Calculated properties

rigid-ion Morse (force field) gives θ-Al2O3 (+1.12% [100]/[010] shear strain) a strain energy E_s of 0.432 meV/atom and a σ_shear of 1.383 GPa.